Simulation summary

Mg2Mn2O9Ta2 (space group P-3c1, no. 165) by r2SCAN+U → atomic volume 11 Å^3/atom
Fe2Ga2GeN5 (space group C2, no. 5), transition: Néel by r2SCAN linear response → θ_CW (linear response) -917 K, magnon band width W_mag (linear-response method) 125 meV, magnon velocity from linear response 45.0 km/s
Al(N3)3 (space group R32) by a fit to the RPA's screening (on r2SCAN's bands) → screening parameter 1.28 Å⁻¹
CaGeSi (space group P63mc, no. 186), no spin by r2SCAN meta-GGA → atomic volume 23 Å^3/atom
suredaite (PbS3Sn) by r2SCAN meta-GGA → crystallographic density D_x 5.75 g/cm³, energy above the convex hull of competing phases -11 meV/atom, atomization energy per atom 3.56 eV per atom [lab value: density = 5.96 g/cm³ (orthorhombic)]
CLuPRu2 (space group Cmcm, no. 63) by r2SCAN meta-GGA → formation enthalpy -0.7 eV per atom
Lu2YTe2Br5 (space group P-1) by the learned potential PET-MAD, at its own relaxed structure and not DFT's → volume after relaxation with a machine learning potential 38.52 Å^3/atom, MLIP formation energy (MLIP-relaxed structures) -1.914 eV per atom, formation energy with respect to competing phases, with relaxations and energies from the same ML interatomic potential 35 meV/atom
Cs4F6Sn (space group C2, no. 5) by r2SCAN+rVV10 → atomic volume 27 Å^3/atom